DFT results

Formula  Symmetry  System  Theory  Remark  Enthalpy of formation [eV per atom]
Ag$_{2}$AsS$_{3}$  Imm2  -  PET-OMAD-S (machine-learned potential)  -  -0.09
PdNi$_{3}$GeSi  P3m1  -  AM05  doubtful: it includes the strain energy of another functional's geometry  -0.46
Sc$_{2}$Al$_{3}$Ge$_{2}$  C2/m  -  DFT-HSE06  doubtful: it includes the strain energy of another functional's geometry  -0.53
Mg$_{2}$Cd$_{4}$Se$_{3}$S$_{2}$Te  Cm  -  MS0  doubtful: it includes the strain energy of another functional's geometry  -0.84
Tl$_{6}$AsPO$_{8}$  P3  -  MACE-MPA-0 (machine-learned potential)  -  -1.45
ordered In$_{0.2}$Ga$_{0.6}$Al$_{0.2}$P  Cm  -  PBEsol+D3(BJ)  doubtful: it includes the strain energy of another functional's geometry  -0.33
Zr$_{2}$In  P6$_{3}$/mmc  -  DFT-PBEsol  -  -0.31
Au$_{3}$AgZn$_{4}$  R-3m  -  DFT-r2SCAN  -  -0.19
Mg$_{6}$Te$_{5}$Se  C2/m  -  DFT-PBEsol  -  -0.89
ordered GeS$_{0.5}$Se$_{0.5}$  P2$_{1}$/c  two-dimensional structure, 1 ML  MACE-MPA-0 (machine-learned potential)  doubtful: it includes the strain energy of another functional's geometry  -0.22
ordered Cd$_{0.6}$Hg$_{0.4}$Te  Imm2  -  DFT-PBEsol  -  -0.28
HfSnPtS$_{6}$  P312  two-dimensional structure, 1 ML  DFT-HSE06  doubtful: it includes the strain energy of another functional's geometry  -0.83
Ga2SeTe2  Cc  -  DFT-r2SCAN  -  -0.50
Mg$_{3}$Hf$_{2}$  R-3m  -  DFT-HSE06  doubtful: it includes the strain energy of another functional's geometry  0.03
Bi$_{3}$SbS$_{2}$Te$_{4}$  Pm  -  rVV10  -  -0.26
YAgSe2  P-421m  -  r2SCAN+rVV10  doubtful: it includes the strain energy of another functional's geometry  -1.44
V$_{2}$W$_{2}$S$_{5}$Te$_{3}$  Pm, No. 6  -  DFT-r2SCAN  doubtful: it includes the strain energy of another functional's geometry  -0.67
Cs$_{2}$TeO$_{2}$F$_{4}$  C2/m  -  r2SCAN+D4  doubtful: it includes the strain energy of another functional's geometry  -2.28
HgAlBSnO$_{6}$  R3  -  RPA@r2SCAN  -  -1.93
AgLiCdSiS$_{4}$  I-4  -  DFT-HSE06  -  -0.82
Mg$_{2}$La$_{2}$BiSbO  Cmcm  -  TM  doubtful: it includes the strain energy of another functional's geometry  -1.37
Ni$_{5}$S$_{5}$O$_{3}$  Cm  -  r2SCAN+rVV10  doubtful: it includes the strain energy of another functional's geometry  -0.55
Ti$_{4}$AlC$_{2}$S  P-6m2  -  DFT-r2SCAN  -  -1.14
BaMgAu$_{2}$Zn  C2  -  SG4  doubtful: it includes the strain energy of another functional's geometry  -0.48
NbWMo$_{2}$  Immm  -  PET-OMAD-S (machine-learned potential)  -  -0.05
V3S4  C2/m  -  BLYP  -  -1.02
GeScGaTe4  I-4  -  DFT-PBEsol  -  -0.34
PtPd$_{3}$Bi$_{8}$  R-3  -  optB88-vdW  doubtful: it includes the strain energy of another functional's geometry  -0.08
V$_{3}$Ir$_{5}$  Amm2  -  DFT (LDA)  doubtful: it includes the strain energy of another functional's geometry  -0.50
ordered NbPtS$_{2}$Te$_{0.5}$Se$_{1.5}$  P1  -  r2SCAN+D3(BJ)  -  -0.69
K3NaAg2SbBi  Pm  -  DFT-PBEsol  -  -0.32
TiPd$_{4}$  I4/m  -  vdW-DF-cx  doubtful: it includes the strain energy of another functional's geometry  -0.50